Calculated properties

1. HfCp2Cl adsorbed on Hf/N-terminated HfN(100): rev-vdW-DF2 smallest bond length between Hf of the adsorbate and N of the surface 2.22 Å, shortest bond from adsorbate Hf to surface Hf 2.99 Å, smallest bond length between C of the adsorbate and Hf of the surface 2.39 Å, smallest bond length between Cl of the adsorbate and Hf of the surface 2.59 Å, longest Hf-C bond length in the adsorbate 2.49 Å, r_max(C–C), adsorbate-internal bonds 1.49 Å